DFT results

amorphous SiO2 with 4.1 OH/nm², reaction Ru(PhEt)(Et-chd) → Ru(PhEt)* + Et-chd (Ru(PhEt)(Et-chd) = (1-ethyl-1,4-cyclohexadiene)(ethylbenzene)ruthenium) at a full inhibitor layer of (dimethylamino)trimethylsilane (bound by SiMe3(NMe2) + H* → SiC3H9* + C2H7N; 2.8 per nm²), less one molecule per cell,, 10 Pa gas pressure, 1.45 nm² cell | transition-state theory on ωB97M-V//r2SCAN+rVV10 (remark: not checked against measurements; a spectator ligand has slipped on or left its metal; from a constrained structure, not a true saddle; one patch of a glass that a learned potential made; the constraint may raise the top; the slab has a lower form; the top is only rough; with estimated vibrations) | common logarithm of the net per-site reaction rate in s⁻¹ at 150 °C, competition from other reactions ignored -27.5 | common logarithm of the net per-site reaction rate in s⁻¹ at 250 °C, competition from other reactions ignored -22.7 | common logarithm of the net per-site reaction rate in s⁻¹ at 350 °C, competition from other reactions ignored -19.4
a-Si3N4 with 4.3 NH2/nm² and 4.3 NH/nm², reaction MoOF4 → MoOF3* + F* at a full inhibitor layer of acetylacetone (enol) (bound by Hacac + NH2* → C5H7O2* + NH3; 3.4 per nm²), less one molecule per cell,, 10 Pa gas pressure, 1.16 nm² cell | transition-state theory on optB88-vdW//r2SCAN+rVV10 (remark: not checked against measurements; an unconfirmed saddle; its edge-sharing tetrahedra may be unusually reactive; one patch of a glass that a learned potential made; other bonds change too; the slab has a lower form; with estimated vibrations) | common logarithm of the net per-site reaction rate in s⁻¹ at 250 °C, competition from other reactions ignored -9.9 | common logarithm of the net per-site reaction rate in s⁻¹ at 400 °C, competition from other reactions ignored -8.2 | common logarithm of the net per-site reaction rate in s⁻¹ at 550 °C, competition from other reactions ignored -7.1